crystal	space group	functional	remark	energy relative to the composition-weighted average of CsPbI₃ and CsGeI₃ in their P4/mbm forms [meV per atom]
Cs₂PbGeI₆	P4/m	DFT-PBE	doubtful: the cell and its end members may not have kept one structure	7.330